DFT results

compound & symmetry & case & theory & remark & isotropic ¹⁷O hyperfine coupling a [MHz] & axial ¹⁷O hyperfine coupling b (A∥ = a + 2b) [MHz] & quadrupole coupling eQVzz/h of ¹⁷O [MHz] & field-gradient asymmetry η & net spin on the atom (in its Voronoi cell) [electrons] & net s spin on the atom (in its PAW sphere) [electrons] \\
\hline
α-quartz SiO₂ & - & arsenic–phosphorus defect pair (AsSi–PSi), charge -1, spin 1/2, about C1 symmetry, nucleus: O with 1 Si at 1.59 Å and 1 As at 1.82 Å, 1.82 Å from the atom with the most spin & HSE06 & this charge is never the stable one & -7.75 & -6.79 & -6.79 & 0.43 & 0.047 & 0.001 \\
monoclinic HfO₂ & - & aluminum–fluorine defect pair (Al_Hf–Fᵢ), charge -1, spin 1/2, about C1 symmetry, nucleus: O with 1 O at 2.07 Å, 3 Hf at 2.19 to 2.24 Å and 1 F at 2.36 Å, part of the defect and with the most spin & HSE06 & this charge is never the stable one & -56.2 & -99.0 & -9.32 & 0.16 & 0.618 & 0.011 \\
theta-Al₂O₃ & C2/m & hydrogen interstitial (Hᵢ), charge 0, spin 1/2, about Cs symmetry, nucleus: O with 3 Al at 1.77 to 1.87 Å, 2.21 Å from the atom with the most spin, mean of 2 alike & HSE06 & this charge is never the stable one & -38.6 & -7.32 & 2.93 & 0.13 & 0.041 & 0.005 \\